Simulation summary

DFT (PBE) gives a (001) film of AuCuFe2Bi2 (about 8 Å thick, with Sb for the outermost Bi) a density of states within about 0.2 eV of the Fermi level of 1.096 states/eV per atom, a spin polarisation near the Fermi level of -72.93 % and a largest spin moment on one atom of 2.834 μB.
DFT (PBEsol) gives a Mo2CoNi(110) slab (Pmmm) (6.5 Å film) a density of states within about 0.2 eV of the Fermi level of 1.357 states/eV per atom.
DFT (r2SCAN) predicts that a LaCu2Si2(100) slab (I4/mmm) (4.2 Å film) has a density of states within about 0.2 eV of the Fermi level of 0.382 states/eV per atom.
DFT (LDA) gives a (110) surface slab of Ga2Cu (about 10 Å thick, with Pt for the outermost Ga) a density of states within about 0.2 eV of the Fermi level of 0.472 states/eV per atom.